First-principles data

IrF5 + SiCl3F abstraction channel of the gas-phase IrF6 + SiCl3 reaction by ωB97X-D3(BJ) (remark: a ground state's spin is unsure) → reaction entropy at 298 K and 1 bar 25.9 J/(mol K), zero-point contribution to the reaction enthalpy -0.6 kJ/mol
the gas-phase protolysis MoOCl3 + CH3OH → MoO(CH3O)Cl2 + HCl by ωB97X-D3(BJ) → Mo-Cl distance (reacting bond in the first reactant) 2.24 Å, Mo-Cl Mayer bond order (reacting bond in the first reactant) 1.09, Hirshfeld charge on the Mo in the first reactant 0.76 e, H-O distance (reacting bond in the second reactant) 0.96 Å, H-O Mayer bond order (reacting bond in the second reactant) 0.98
AlBr* on Mo(321) by r2SCAN+rVV10//rev-vdW-DF2 (remark: the same calculation in rev-vdW-DF2 missed its lab check on binding energies; some starts fell apart, so it may be short-lived) → harmonic free energy of adsorption at 10 Pa (200 °C) -3.16 eV, harmonic free energy of adsorption at 10 Pa (300 °C) -2.92 eV, harmonic free energy of adsorption at 10 Pa (400 °C) -2.67 eV
Pca2_1 Hf0.5Zr0.5O2:W with 6.25% W and 3.12% charge-compensating vacancies, both on the cation sublattice, zero stress, single Zr15Hf14W2O64 SQS, single domain, axis 1 ∥ long axis, axis 3 ∥ P (fluorite reference) by LDA (remark: not checked against measurements) → piezoelectric constant e33 -1.53 C/m², piezoelectric constant e31 -1.43 C/m², piezoelectric constant e32 -1.34 C/m², piezoelectric constant e15 -0.19 C/m², piezoelectric constant e24 0.64 C/m²
isolated system of one neutral sodium atom and one neutral chromium atom, lowest potential curve found, separated-atom asymptote set to zero by scalar-relativistic ωB97M-V (remark: not checked against measurements) → interaction energy (0.45 Å apart) 770.3 eV, interaction energy (0.5 Å apart) 556.8 eV, interaction energy (0.6 Å apart) 313.6 eV, interaction energy (0.7 Å apart) 194.2 eV, interaction energy (0.8 Å apart) 128.7 eV, interaction energy (0.9 Å apart) 86.59 eV
non-crystalline InGaZnO4 formed by cooling at 3 kelvin per picosecond, O atom (neighbours Ga at 1.86 Å (which has 4 O), Ga at 1.91 Å (5 O), Zn at 2.00 Å (4 O)), sample 3, generated by quenching, no defect introduced, smeared by 1 eV, energy axis anchored to the peak position measured for ZnO by LAK with a full core hole on r2SCAN geometries (remark: such values missed their lab check; a learned potential made the glass) → onset of the O K-edge absorption (where the cross-section reaches 0.25 Mb) 532.43 eV, centroid of the O K-edge absorption (over 528 to 548 eV) 538.64 eV, peak energy of the O K-edge absorption (1st of 3 peaks) 534.8 eV, peak energy of the O K-edge absorption (2nd of 3 peaks) 538.6 eV, peak energy of the O K-edge absorption (3rd of 3 peaks) 540.5 eV
gas-phase reaction MoOF4 + Si(NH2)4 → Mo(NHSi(NH2)3)(OH)F4, second reactant: a molecular model of an amino group; surface modeled: silicon nitride by PBE0-D3(BJ)//ωB97X-D3(BJ) (remark: not checked against measurements; another of the model's groups binds in the highest saddle, which may lie too low; part of the path wasn't followed, so the barrier may be higher) → activation enthalpy at 298 K (from separated reactants, singlet path) 76.9 kJ/mol
zinc blende SiC, Al-on-C substitution (Al_C), +3 charge state with 2 unpaired spins, aluminum displaced to an interstitial-like position next to its vacated site, excluding scattering by free carriers by r2SCAN + T-matrix and Boltzmann transport (remark: this method missed its lab check on dopants that give free carriers; the defect's scattering is probably a little low; leaves out scattering by the defect's spin or reorientation; may not be converged in the phonon mesh) → threshold defect concentration (lowering the lattice thermal conductivity at 300 K by 10%) 1.9e+18 cm⁻³, threshold defect concentration (lowering the lattice thermal conductivity at 300 K by 50%) 3.6e+19 cm⁻³
gaseous B(OMe), name: methoxoboron by ωB97M-V//ωB97X-D3(BJ) → ground-state spin multiplicity 1
amorphous Si3N4 with 4.3 NH2 and 4.3 NH per nm², reaction Ru(chd)(CO)3 → RuC9H8O3(NH2)* (in which the surface's Si-N bond parts, with what it took from the surface in brackets; Ru(chd)(CO)3 = tricarbonyl(1,3-cyclohexadiene)ruthenium) at a full inhibitor layer of acetylacetone (enol) (bound by Hacac + NH2* → C5H7O2* + NH3; 3.4 per nm²), 1.16 nm² cell by HSE06-D3(BJ)//r2SCAN+rVV10 (remark: not checked against measurements; from a constrained structure, not a true saddle; its edge-sharing tetrahedra may be unusually reactive; one patch of a glass that a learned potential made; the slab has a lower form) → transition-state energy (relative to the separated reactants) 4.04 eV, activation barrier (from the adsorbed state) 4.66 eV, shift of the transition-state energy by the inhibitor (inhibited less uninhibited surface, each at its best site) 3.23 eV
amorphous SiO2 surface with a coverage of 4.1 OH/nm², etch step (*O)SiF3 + COF2(g) → *OCOF + SiF4(g) (COF2 breaking the last Si-O back bond; once the site has reacted with 2 HF), scission of the 1.60 Å bond at the Si with starting bonds Si-F 1.56, 1.57, 1.57 Å and Si-O 1.60 Å, in-plane cell area 1.45 nm² by transition-state theory on HSE06-D3(BJ)//r2SCAN+rVV10 with a ωB97M-V cluster correction (remark: r2SCAN+rVV10 missed its lab check on barriers; one patch of a glass that a learned potential made; one site of one small amorphous model; the surface is metastable, as it has a lower form) → log10 of the rate of crossing the barrier in s⁻¹ (from the gas at 1 Torr, per free site, 25 °C) -25.0, log10 of the rate of crossing the barrier in s⁻¹ (from the gas at 1 Torr, per free site, 250 °C) -14.2, log10 of the rate of crossing the barrier in s⁻¹ (from the gas at 1 Torr, per free site, 600 °C) -8.2, log10 of the rate constant of crossing the barrier in s⁻¹ (from the adsorbed state, 25 °C) -20.3, log10 of the rate constant of crossing the barrier in s⁻¹ (from the adsorbed state, 250 °C) -7.0, log10 of the rate constant of crossing the barrier in s⁻¹ (from the adsorbed state, 600 °C) 0.1
O/Cu(100) with 7.9 O atoms nm⁻² adsorbed on the originally clean surface, reaction 1/2 O2(g) → O(surface), 1.01 nm^2 surface supercell by rev-vdW-DF2//r2SCAN+rVV10 (remark: r2SCAN+rVV10 missed its lab check) → mean reaction energy (from zero up to this coverage) -1.81 eV, mean reaction energy (from 3.9 per nm² up to this coverage) -1.57 eV
Cu (single atom) / free-standing pristine 1L 1T-HfSe2 by r2SCAN+rVV10 (remark: this method missed its lab check) → binding energy (at its deepest site, against the free atom, positive if bound) 2.87 eV, energy relative to bulk Cu (at its deepest site) 1.27 eV
a-InGaZnO (In:Ga:Zn = 4:2:3), In atom (bonded to 4 O and 1 H; to 4 O without the defect; 2.01 Å from the defect) at interstitial H (charge -1; as H on metal; nearest metals Zn at 1.7 Å, In at 2.0 Å, Zn at 2.4 Å, Ga at 3.2 Å and In at 3.2 Å) by HSE06 on r2SCAN geometries (remark: such values missed their lab check, which had only other elements; a learned potential made the glass; usually not the lowest form at this charge) → quadrupole coupling C_Q of ¹¹⁵In -366 MHz
gas-phase dissociation GaMe(OMe)2 → GaMe(OMe) + OCH3 by B2GP-PLYP-D3(BJ)//ωB97X-D3(BJ) (remark: not checked against measurements) → bond dissociation energy at 0 K 3.90 eV
midpoint configuration between AbC AcB and AbC BaC in antiparallel-stacked bilayer PtS2, stacking order: bottom → top, anions: uppercase, doping: symmetric dual gate, carrier temperature: 300 K, geometry: fixed by rev-vdW-DF2 (remark: not checked against measurements) → electronic free energy relative to AbC AcB stacking with 3×10¹³ holes per cm² 26.35 meV per unit cell, electronic free energy relative to AbC AcB stacking with 1×10¹³ holes per cm² 25.68 meV per unit cell, electronic free energy relative to AbC AcB stacking with 0.3×10¹³ holes per cm² 25.38 meV per unit cell, electronic free energy relative to AbC AcB stacking with no carriers 25.24 meV per unit cell, electronic free energy relative to AbC AcB stacking with 0.3×10¹³ electrons per cm² 25.16 meV per unit cell, electronic free energy relative to AbC AcB stacking with 1×10¹³ electrons per cm² 24.98 meV per unit cell
an isolated pair of neutral Xe and Bi atoms, lowest electronic state found, the interaction energy over the bare nuclei's repulsion by scalar-relativistic r2SCAN (remark: not checked against measurements; lacks spin-orbit coupling, which matters here) → screening function (2 Å apart) 0.000357, screening function (2.2 Å apart) 0.000207, screening function (2.4 Å apart) 0.000125, screening function (2.6 Å apart) 8.47e-05, screening function (2.8 Å apart) 6.45e-05, screening function (3 Å apart) 3.83e-05
bare (110) face of RuAl, surface Ru atom (bonded to 2 H, 6 Al and 4 Ru; 0.1 Å above the adsorbate-free surface's top heavy atom) beside intact adsorbed H2, coverage = 1.00/nm2 by RPBE ΔSCF on r2SCAN+rVV10 geometries (remark: its lab check passed, but had no case like this; partly dissociated, with a bond stretched by over 18%) → core-level Ru 3d5/2 binding-energy shift (relative to the substrate's own line) 0.34 eV
isolated system of one neutral cadmium atom and one neutral bismuth atom, lowest-energy electronic solution found, head-on encounter, energy as ECM by scalar-relativistic MP2 (remark: not checked against measurements; lacks spin-orbit coupling, which matters here) → distance of closest approach (at 1 eV) 2.413 Å, distance of closest approach (at 3 eV) 2.113 Å, distance of closest approach (at 10 eV) 1.830 Å, distance of closest approach (at 30 eV) 1.570 Å, distance of closest approach (at 100 eV) 1.288 Å
aqueous cleavage of the Si-O bond of SiF2-O in the ring SiF2O(SiH2O) (a cluster model of strained SiO2) by F⁻, 1 M etchant, 3 more waters treated explicitly, associative channel, distinct from the lowest-lying path found by ωB97M-V/SMD//B3LYP-D4 (remark: this method missed its lab check; rough, as a constrained structure stands in for a saddle) → Gibbs energy barrier at 25 °C (largest rise from the reactants or any minimum reached first) 45.3 kJ/mol
Al0.67Sc0.33N:Zn (rock salt, 12.5 cation% Zn, 4.17% of N sites vacant for charge compensation), cell and ions relaxed to zero stress, single Al26Sc16Zn6N46 SQS cell by HSE06 on r2SCAN+rVV10 geometries (remark: this method missed its lab check) → calculated band gap (counting any defect levels) 1.91 eV
monoclinic As2Se3, Sn-on-Se substitution (Sn_Se), occupying 4e with 2 As neighbours at an average 2.41 Å by r2SCAN+rVV10 → Bader charge of the Sn atom (defect charge +2) 0.97 e, Bader charge of the Sn atom (defect charge +1) 0.81 e, Bader charge of the Sn atom (defect charge 0) 0.72 e, Bader charge of the Sn atom (defect charge -1) 0.66 e, Bader charge of the Sn atom (defect charge -2) 0.59 e
perovskite CaTiO3 with 4 Hf for Ti in 8 formula units, one quasi-random cell, stress-free, space group P1, pseudocubic axes a ≤ b ≤ c by PBEsol on r2SCAN+rVV10 geometries (remark: not checked against measurements) → mean Born effective charge of Ca along a 2.40 e, mean Born effective charge of Ca along b 2.43 e, mean Born effective charge of Ca along c 2.48 e, mean Born effective charge of Ti along a 5.91 e, mean Born effective charge of Ti along b 5.98 e, mean Born effective charge of Ti along c 5.90 e
reactant complex of the gas-phase reaction Si(CH3)2(N(CH3)2)2 + Si(NH2)(OSiH3)3 → Si(CH3)2(N(CH3)2)(NHSi(OSiH3)3) + HN(CH3)2, singlet; second reactant: a molecular model of an amino group on oxide; surface modeled: silicon oxynitride by ωB97X-D3(BJ) → H-N distance (bond that the reaction forms) 2.04 Å, H-N Mayer bond order (bond that the reaction forms) 0.05